{"formula": "SrPb2SnTe3S", "sg": "Pm, #6", "case": "ε_[100] = -2%, uniaxial", "xc": "HSE", "calculated smallest direct gap [eV]": 1.268, "hole mass (harmonic mean over directions) [m_e]": 0.147, "energy relative to the unstrained cell [meV/atom]": 1.403, "uniaxial stress, positive in tension [GPa]": -0.692}
{"formula": "Pb3MgS4", "sg": "P4/mmm, #123", "xc": "HSE", "calculated smallest direct gap [eV]": 0.823, "hole mass (harmonic mean over directions) [m_e]": 0.144}